crystal & space group & case & functional & remark & result \\
\hline
non-crystalline In–Ga–Zn oxide with [In]:[Ga]:[Zn] = 3:1:1 & - & O atom (bonded to 2 In, 1 Ga and 1 Zn; 3.84 Å from the defect) at an O vacancy (charge 0; the missing O was bonded to 2 In and 1 Zn; nearest metals In at 2.0 Å, Zn at 2.1 Å, In at 2.6 Å, In at 2.7 Å and Ga at 3.4 Å) & HSE06 on r²SCAN geometries & such values missed their lab check; a learned potential made the glass; it may ionize in a larger cell & quadrupole coupling C_Q of ¹⁷O -2.50 MHz \\
aqueous [WO2Cl2(H2O)2] & - & distorted octahedral, singlet & B3LYP-D4/C-PCM with no outer waters & - & shortest bond length from W to Cl 2.371 Å; longest bond length from W to Cl 2.376 Å; bond length from W to oxo 1.720 Å; shortest bond length from W to water 2.300 Å; longest bond length from W to water 2.324 Å \\
vanadium aluminum carbide (V$_{2}$AlC) & P6$_{3}$/mmc & interstitial Ru diffusion & PBEsol on r²SCAN geometries & not checked against measurements & migration barrier (within the (001) plane) 0.41 eV; upper bound on the migration barrier (in all three dimensions) 6.08 eV; solution energy at the highest saddle (against bulk Ru) 3.48 eV \\
gaseous TiCl4(AsH3) & - & name: (arsine)tetrachlorotitanium & binary-encounter-Bethe (BEB) theory on Hartree-Fock orbitals with an ωB97M-V threshold & not checked against measurements; Hartree-Fock's electronic state may differ from DFT's & total electron-impact ionization cross section at 12 eV 0.308 Å²; total electron-impact ionization cross section at 15 eV 2.03 Å²; total electron-impact ionization cross section at 20 eV 7.12 Å²; total electron-impact ionization cross section at 30 eV 13.6 Å²; total electron-impact ionization cross section at 50 eV 18.7 Å²; total electron-impact ionization cross section at 70 eV 19.5 Å² \\
first transition state in the aqueous cleavage of the Si-C bond of Si(OH)3-CH2SiH3 (a cluster model of SiC or SiCO) by OH⁻ & - & 2 further explicit waters, etchant at 1 mol/L, associative path; at this point: Si-O forms & B3LYP-D4/C-PCM & - & Si-C distance (bond to the leaving group) 1.871 Å; magnitude of the imaginary frequency 180 cm-1; Si-O distance (forming bond) 2.353 Å; angle between the forming bond and the bond to the leaving group 84 degrees \\
Ga$_{2}$O$_{3}$ in the amorphous phase & - & Ga atom (bonded to 4 O; 3.59 Å from the defect) at an O vacancy (charge +2; the missing O was bonded to 4 Ga; nearest metals Ga at 2.1 Å, Ga at 2.2 Å, Ga at 2.3 Å, Ga at 2.4 Å and Ga at 3.3 Å) & r2SCAN & such values missed their lab check; a learned potential made the glass; the sign means little, as η is near 1 & quadrupole coupling C_Q of ⁷¹Ga -13.7 MHz; field-gradient asymmetry η 0.96 \\
otherwise hydrogen-terminated silicon (001)-(2×1) with one arsenic atom just below the adsorption site & - & reaction SiHCl3(g) → SiHCl2* + Cl* (dissociative adsorption) at the two atoms of one dimer (bare Si and bare Si), A = 2.36 nm² per surface cell & HSE06-D3(BJ)//r²SCAN+rVV10 & r2SCAN+rVV10 missed its lab check on barriers & activation barrier (from the adsorbed state) 0.27 eV; transition-state energy (relative to the separated reactants) -0.30 eV; reverse barrier 1.44 eV; overall barrier (largest rise from any state to a later one) 0.27 eV \\
beta-silicon nitride & - & O–O complex (O$_{\mathrm{i}}$–O$_{\mathrm{i}}$), charge 0, C1 symmetry, atom: the defect's O with the longer distance to its nearest Si, with 2 Si as neighbours & r2SCAN & further local modes may be missing & on-site force constant (stiffest axis, with all other atoms held) 49.9 eV/Å²; on-site force constant (middle axis, with all other atoms held) 17.0 eV/Å²; on-site force constant (softest axis, with all other atoms held) 10.3 eV/Å² \\
dissociation of Ti(CH$_{3}$CH(CH$_{3}$)OH)(NH)* into Ti(NH)* and CH$_{3}$CH(CH$_{3}$)OH* on N/Ti-terminated TiN(100) & - & - & RPBE//rev-vdW-DF2 & this method puts whole depositions too far uphill & reaction energy (each species adsorbed separately) 0.57 eV \\
a 5-layer stack of WS2 in AbA CaC AbA BcB CaC stacking & - & sites lettered from the bottom, anions in capitals & rev-vdW-DF2 & not checked against measurements & lattice constant (fixed at the lone layer's) 3.170 Å; interlayer binding energy (per interface) 22.54 meV/Å²; electrostatic potential step (vacuum above minus below) -122.3 mV; out-of-plane 2D polarization (positive upward) -1.083 pC/m \\
aq. HO$_{2}$⁻ oxidation of GeH$_{2}$(SiH$_{3}$)-SiH$_{3}$ (Ge-Si bond, cluster model for SiGe) & - & additional explicit waters: none, etchant: 1 mol/L, oxidation mechanism: stepwise & ωB97M-V/C-PCM//B3LYP-D4 & this method missed its lab check; with so few waters the separated reactants lie too high, so the etchant seems too reactive; ωB97M-V's barriers for Ge and SiGe are far above those from measured etch rates & Gibbs energy barrier at 25 °C (largest rise from the reactants or any minimum reached first, even off the path) 38.1 kJ/mol; log10 of the Eyring rate per bond in s⁻¹ (25 °C, 1 mol/L of etchant) 6.1 \\
NbNiGe & Pnma & at the r2SCAN equilibrium geometry, lattice constants ordered b < a < c & PBEsol & - & product ρλ of resistivity and mean free path (constant mean free path, along a) 13.4 ×10⁻¹⁶ Ω m²; product ρλ of resistivity and mean free path (constant mean free path, along b) 28.5 ×10⁻¹⁶ Ω m²; product ρλ of resistivity and mean free path (constant mean free path, along c) 20.9 ×10⁻¹⁶ Ω m²; product ρλ of resistivity and mean free path (constant mean free path, from the conductivity's mean over directions) 19.1 ×10⁻¹⁶ Ω m² \\
the reaction Rh(C2H4)2(Cp)* → Rh(C2H4)2* + (Cp)* on Al/Rh-terminated RhAl(110) & - & - & RPBE//rev-vdW-DF2 & the saddle is mainly another motion than the bond's breaking; the reactant is unbound in this method, so this means little & activation barrier from the adsorbed reactant 1.46 eV \\
Si(100)-(2×1):H surface (one H per dimer atom) after substitution of Br for H at 5.1 sites/nm² & - & recoil ejection of Br from the surface, 1.18 nm² slab at 0 K, outermost Br launched along the outward normal, 1 bond to substrate Si & r²SCAN molecular dynamics & not checked against measurements & outward kinetic energy left to the Br once it has escaped (estimated after a recoil of 4.909 eV) 0.15 eV; outward kinetic energy left to the Br once it has escaped (estimated after a recoil of 5.32 eV) 0.72 eV \\
non-crystalline In-Ga oxide of metal composition In:Ga = 3:1 & - & O atom (neighbours Ga at 1.91 Å (which has 5 O), In at 2.15 Å (5 O), In at 2.20 Å (5 O), In at 2.51 Å (6 O); 2.63 Å from the defect) at an O vacancy (charge +1; the missing O was bonded to 3 In and 1 Ga; nearest metals In at 2.1 Å, In at 2.1 Å, Ga at 2.4 Å, In at 2.6 Å and In at 3.6 Å) & LAK on r²SCAN geometries & a learned potential made the glass; it may ionize in a larger cell; this form is never the stable one in HSE06 & net s spin on the atom (in its PAW sphere) 0.005 electrons; net p spin on the atom (in its PAW sphere) 0.043 electrons \\
polar Pca2₁ phase of ZrO$_{2}$ with 6.25 cat.% Fe and compensating vacancies on 1.56% of O sites & - & no applied stress, one quasirandom Zr$_{30}$Fe$_{2}$O$_{63}$ supercell, lowest-energy route found for polarity inversion of 32 f.u., path unconstrained & r²SCAN+rVV10 & not checked against measurements & switching barrier 28.7 meV per formula unit \\